| crystal | case | method | remark | result |
|---|---|---|---|---|
| bcc Mo symmetric tilt Σ9 (221)/[1$\bar{1}$0] GB with Ge solute | 0.89 nm² per solute atom | RPBE | only its sign in r2SCAN was checked against measurements | solute-induced change in the work of separation per solute atom in the Rice-Wang model, lowest-energy site on either fracture surface (negative = embrittling) -0.91 eV |
| Mn at the coincidence interface of Rh(111) with N-terminated wurtzite AlN(000-1) | one solute atom per 0.75 nm², matched at 4:3 surface cells, rotated by 30°, AlN strained by -0.1% and -0.1% | DFT (PBEsol) | the same calculation in r2SCAN missed its lab check; an idealized interface, with no sites tried inside the AlN | solute-induced change in the work of separation per solute atom in the Rice-Wang model, solute on the Rh side after fracture (negative = embrittling) 0.38 eV |
| antimony at the Mo(110)//bcc Ta(110) coincidence interphase boundary | A = 0.63 nm² per solute, coincidence lattice of 9:8 surface meshes, azimuthal rotation 19.5°, Ta strained by 1.1% and 1.1% | RPBE | the same calculation in r2SCAN missed its lab check; an idealized interface, with no sites tried inside the Ta; an atom of the conductor has entered the other material | solute-induced change in the work of separation per solute atom in the Rice-Wang model, solute on the Mo side after fracture (negative = embrittling) -3.36 eV |
| manganese at the Σ3 (111)[1$\bar{1}$0] symmetric tilt grain boundary in fcc iridium | 0.77 nm² per solute atom | DFT (r2SCAN) | only its sign was checked against measurements | Rice-Wang embrittlement energy per solute atom, signed negative for embrittlers and positive for cohesion enhancers, solute not redistributed after cleavage -0.07 eV; change in work of separation per unit area (solute left in its as-cleaved position) -0.01 J m-2 |